compound & space group & system & functional & remark & N(E) within ~0.2 eV of E$_{F}$ [states/eV per atom] & energy relative to the unstrained structure [meV/atom] & average in-plane stress (tensile positive) [GPa] \\
\hline
TiPt$_{2}$S$_{2}$Se$_{4}$ & P$\bar{3}$m1, trigonal & (0001) biaxial strain, ε = +2% & GFN1-xTB (tight binding) & doubtful: it relaxed to a cell whose proportions differ from the given one's by over 8% & 1.190 & 4.007 & 1.883 \\